Simulation summary

Formula, Symmetry, Functional, Remark, ΔH_f [eV atom⁻¹]
KBiZr2O6, Pmm2, PBE, doubtful, -2.6